Simulation summary

Tl$_3$CdF$_5$ in P4/nmm by r²SCAN+rVV10 → net magnetic moment μ 0.00 μ_B/atom
Lu2CuPS2 in R3m by an optimally tuned hybrid (PBE-based, with a spin-orbit correction) → theoretical optimally tuned hybrid-functional separation between the lowest direct gap and the fundamental gap 1.13 eV
MoRuP in Pnma by DFT (r2SCAN) → net magnetic moment μ 0.00 μ_B/atom
GaIrSe in P21/c, no spin by r²SCAN+rVV10 → enthalpy of formation -0.40 eV per atom
NaSn$_3$Ge$_2$ in P$\bar{4}$2$_1$m by DFT (r2SCAN) → volume per atom 25.9 Å³ per atom
LuPuO4 in P4/mmm by DFT (r2SCAN) → volume per atom 12.2 Å³ per atom
Na$_2$SrSe$_2$ in P$\bar{3}$m1 by DFT (r2SCAN) → r2SCAN-calculated ε$_{inf}$ 4.02
pyrite-type nickel diarsenide by DFT (r2SCAN) → theoretical electronic band gap 0.00 eV [experiment: NiAs2 (β, rammelsbergite, marcasite type, Pnnm): band gap 0.05 eV (ceramic, approximate thermal gap from 400-500 K data, sintered sample, resistivity versus temperature)]
Na3LaS3 in Pm-3m by G0W0@r²SCAN → lowest direct E$_g$^QP (G0W0 from r2SCAN) 3.29 eV, E$_g$,dir − E$_g$ (G0W0 on r2SCAN) 0.00 eV
CsRbFe$_2$Te$_4$ in C2 by r²SCAN+rVV10 → net magnetic moment μ 0.00 μ_B/atom
CuZnO$_2$ in Pmma by r²SCAN linear response, Monte Carlo → linear-response Néel temperature T$_N$ 255 K
YRhTe in P63mc by r²SCAN+rVV10 → net magnetic moment μ 0.00 μ_B/atom
α-sodium aluminum dioxide by DFT (r2SCAN) → incompressibility 150 GPa
KLiTl2O4 in I-42m by DFT (r2SCAN) → theoretical electronic band gap 0.80 eV
KCrO$_2$F$_3$ in Pmm2 by r²SCAN+rVV10 → enthalpy of formation -2.26 eV per atom
hafnyl fluoride in Pnma by r²SCANh → volume per atom 12.6 Å³ per atom